DFT results

gaseous TeF4, name: tellurium tetrafluoride; ωB97X-D3(BJ); shortest distance from the central tellurium atom to a ligand fluorine atom 1.845 Å; center-to-ligand d_max(Te–F) 1.911 Å; narrowest F–Te–F angle 85 °; largest fluorine–tellurium–fluorine bond angle 163 °
Si–N bond cleavage by aqueous HF₂⁻ in the silicon nitride cluster model Si(NH₂)₂F-NHSiH₃, 1 further explicit water, etchant at 1 mol/L, associative path; ωB97M-V/SMD//B3LYP-D4 (remark: this method missed its lab check; with so few waters the separated reactants lie too high, so the etchant seems too reactive); electronic energy of the post-reactive complex measured from the reactants at infinite separation -110.6 kJ mol⁻¹
t-ZrO₂:Y (P42/nmc) with 6.25% Y on the cation sublattice and 1.56% charge-compensating V_O on the O sublattice, film constrained in plane to the (001) net of the polar phase, biaxially strained by 0%, own lowest-energy orientation, alloy modeled by one Zr₃₀Y₂O₆₃ SQS; r2SCAN+rVV10; theoretical density 5.964 g cm⁻³; effective phonon frequency of the polar modes 211 cm⁻¹
CH₃C adsorbed on the Rh (211) facet; optB88-vdW//rev-vdW-DF2 (remark: the same calculation in rev-vdW-DF2 missed its lab check); E_form using CH₄ gas and H₂ gas as references 0.97 eV
polar orthorhombic (Pca21) Hf0.5Zr0.5O2 with Y on 6.25% of the cation sites and compensating vacancies on 1.56% of the O sites, (111) film at 0% biaxial strain, one quasi-random Hf15Zr15Y2O63 cell, uniform polarization reversal with the polar and spacer layers swapping roles; PBEsol (remark: not checked against measurements); ferroelectric switching barrier 45.7 meV per formula unit; energy of the switched state referenced to the as-built state, dopants staying on the same sites 16.7 meV per formula unit; ferroelectric polarization P_s along c, half of the total reversal 2P_s 49.1 μC/cm2
amorphous Ga2O3, O atom (neighbours Ga at 1.88 Å (which has 3 O), Ga at 1.90 Å (4 O), Ga at 1.92 Å (5 O); 2.95 Å from the defect) at an O vacancy (charge +1; the missing O was bonded to 4 Ga; nearest metals Ga at 1.8 Å, Ga at 2.2 Å, Ga at 2.2 Å, Ga at 2.3 Å and Ga at 3.4 Å); r²SCAN (remark: not checked against measurements; a learned potential made the glass; this form is never the stable one in HSE06); ¹⁷O a_iso -41.3 MHz; ¹⁷O hyperfine principal value (smallest in magnitude) -31.9 MHz; intermediate-magnitude principal component of the oxygen-17 hyperfine interaction -32.2 MHz; ¹⁷O hyperfine principal value (largest in magnitude) -60.0 MHz
penetration of atomic sulfur into the aluminum-terminated (100) surface of RuAl, sulfur coverage 1.4 nm⁻², from the most favorable site on the surface to the most favorable one at most 2.15 Å beneath it; rev-vdW-DF2 (remark: not checked against measurements; the saddle leads to a state with a displaced host atom); E_a (overall, without ZPE) 4.87 eV; ΔZPE‡ 0.02 eV; prefactor of the rate constant at 300 °C 5e+11 s⁻¹
clean GaP(110), reaction As (adatom) + P (top layer) → As (top layer) + P (adatom) (an adatom's exchange into the top layer), 1.25 nm² cell; HSE06-D3(BJ)//r2SCAN+rVV10 (remark: not checked against measurements; a lower path may exist); activation energy E_a 1.15 eV; reverse reaction barrier 0.70 eV
bare Si(100), with buckled dimers (p(2×2)), band of the symmetric Si-C stretch of CH3 bonded to Si (one mode per cell) at the reacting site after the step SiMe3(NMe2) → SiMe3* + NMe2*, 1.2 nm² cell; r2SCAN+rVV10 (remark: the product may have lower forms); average length of the stretching bonds 1.874 Å; longitudinal Cartesian force constant between the bonded atoms 14.0 eV/Å²; weight of the assigned motion in the band 79 %
wurtzite Al0.75Sc0.25N with Zn on 4.17% of the cation sites and Si on 4.17% of the cation sites, stress-free, one quasi-random Al32Sc12Si2Zn2N48 cell; r2SCAN+rVV10; cell volume normalized per cation site 22.43 Å³; c/a ratio 1.555; mean wurtzite internal parameter u 0.3903
isolated neutral Mg–Hg atom pair, lowest electronic state found, unrestricted calculation; scalar-relativistic MP2 (remark: unlike r2SCAN's); number of excess majority-spin electrons at a distance of 1.5 Å 0.00
an isolated pair of neutral Ar and Lu atoms, lowest electronic state found, the interaction energy over the bare nuclei's repulsion; scalar-relativistic r2SCAN (remark: not checked against measurements); screening function φ(0.3 Å) 0.121; screening function φ(0.35 Å) 0.0945; screening function φ(0.4 Å) 0.0747; screening function φ(0.45 Å) 0.0590; screening function φ(0.5 Å) 0.0468; screening function φ(0.6 Å) 0.0306
the reaction RhCl(CO)2* + Al* → Rh(CO)2* + AlCl* on Al/Rh-terminated RhAl(110); r2SCAN+rVV10//rev-vdW-DF2 (remark: this method puts whole depositions too far uphill); reaction energy with each species adsorbed separately -1.59 eV
a-Si₃N₄ slab terminated by NH₂ (4.3 nm⁻²) and NH (4.3 nm⁻²), reaction N-H* + HfCl4 → N-HfCl3* + HCl at a full inhibitor layer of butylamine (bound by BuNH2 → C4H11N*; 1.7 per nm²), 1.16 nm² surface unit cell; rev-vdW-DF2//r2SCAN+rVV10 (remark: not checked against measurements; its edge-sharing tetrahedra may be unusually reactive; one patch of a glass that a learned potential made; the slab has a lower form); net reaction energy with reactants and products at infinite separation -1.01 eV
monoclinic zirconia in #14, Os atom occupying a Zr lattice site, lowest-energy configuration for each charge state; HSE06 (remark: the supercell may bias an open shell's anisotropy; not checked against measurements); dE_f/dε_∥ ((001) biaxial strain, tension positive, charge state +1, E_F = E_VBM) 156 meV/%; first derivative of the defect formation energy with respect to tensile strain, [100] uniaxial stress, q = +1, Fermi level pinned at the top of the valence band 43 meV/%
freestanding (100) film of orthorhombic TiO₂ (brookite, space group Pbca) with a thickness of 6 cation layers, 9.2 × 5.4 × 5.1 Å cell setting, each surface with 1 × (2 N in place of 3 O) per 28 Å² cell; r2SCAN on r2SCAN+rVV10 geometries (remark: not checked against measurements; these methods wrongly put other TiO2 phases below rutile); energy relative to the bulk rutile (P42/mnm) phase and free NH3 and H2O at 0 K 1077.8 meV per cation; excess energy of the underlying bulk polymorph over bulk rutile (P42/mnm) -28.7 meV per cation
a 3-layer stack of MoSe2 in AbA CaC AbA stacking, sites lettered from the bottom, anions in capitals; HSE06 on r2SCAN+rVV10 geometries (remark: not checked against measurements); valence band maximum at the Γ point with respect to the top-surface vacuum level -5.506 eV; fraction of the VBM state localized on layer 1 from the bottom 22 %; fraction of the VBM state localized on layer 2 from the bottom 57 %; fraction of the VBM state localized on layer 3 from the bottom 22 %; conduction band edge at a fraction 0.56 of the path from Γ to K with respect to the vacuum level above the slab -3.879 eV; wavefunction weight on layer 1 from the bottom at the conduction band edge E_c 23 %
OH-terminated amorphous HfO₂ (6.7 OH nm⁻²), (cyclopentadienyl)tris(dimethylamido)hafnium adsorbed on a full inhibitor layer of methanesulfonic acid (bound by MeSO3H + OH* → CH3SO3* + H2O; 4.2 per nm²), less one molecule per cell,, supercell area 1.19 nm², p_gas = 10 Pa; transition-state theory on optB88-vdW//r2SCAN+rVV10 (remark: not checked against measurements; one patch of a glass that a learned potential made; the reference layer relaxed to a lower form; with estimated vibrations); log10 θ_eq of the intact molecule at 250 °C, neglecting reactions -5.3
clean hexagonal La₂O₃(0001), C atom (in C6H18HfN3; bonded to 3 H and N; one of 6 alike) of the adsorbed product of the step Hf(NMe2)4 → Hf(NMe2)3* + NMe2*, surface coverage 0.83 nm⁻²; HSE06 ΔSCF on r2SCAN+rVV10 geometries (remark: its lab check passed, but had no case like this; the product may have lower forms; a little less sure, as it converged slowly); C 1s core-electron binding energy (CEBE) from the adsorbate-free substrate's vacuum level on a scale anchored to one measured line 289.64 eV
bare Cu(111), ordered monolayer of the phosphonic acid C10H6F17O3P (R-PO(OH)2 → RPO3H* + ½ H2, R = 1H,1H,2H,2H-perfluorodecyl), 2.6 molecules per nm², 1 per cell; r2SCAN+rVV10 on rev-vdW-DF2 geometries (remark: this kind of calculation missed its lab check; such changes were mostly too negative); work function shift ΔΦ on coating -0.95 eV
clean alpha-Al₂O₃ (0001), band of the torsion of CH3 bonded to Si (2 modes per cell) at the reacting site after the step SiMe3(NMe2) → SiMe3* + NMe2*, 1.4 nm² supercell; PBEsol (remark: not checked against measurements; the product may have lower forms); integrated IR absorption intensity per cell, polarised along the surface normal 0.3 km/mol
(101) face of alpha-cristobalite (SiO₂) bearing 4.9 silicon-bonded CH₃ groups per square nanometer, F atom (in F2N; bonded to N; one of 2 alike) of reacted NF3 (split into CH3F2N (with CH3 from the slab, with no bond to the surface) and F (on Si)), surface coverage 0.61 nm⁻²; r2SCAN ΔSCF on r2SCAN+rVV10 geometries (remark: not checked against measurements; other products may be lower); F 1s binding energy shift relative to F bonded to N in gas-phase NF₃ -2.82 eV; F 1s CLS in the initial-state approximation, relative to F bonded to N in isolated NF₃ molecules -1.71 eV; final-state effect on the F 1s core-electron binding energy shift from F bonded to N in gaseous NF₃ -1.11 eV
the gas-phase reaction HCOOH → H2O + CO; ωB97M-V//PBE0-D3(BJ) (remark: this method missed its lab check on main-group barriers); ΔH‡ at 298 K for one step 280.7 kJ mol⁻¹
W-doped polar orthorhombic (Pca2_1) Hf₀.₅Zr₀.₅O₂ with W on 6.25% of the cation sites and compensating vacancies on 3.12% of the cation sites, unstressed, a single quasi-random Zr₁₅Hf₁₄W₂O₆₄ supercell, uniform P reversal in which polar and spacer layers trade places; HSE06 on r2SCAN+rVV10 geometries (remark: another path to the same state is lower); calculated band gap (at the transition state) 4.1 eV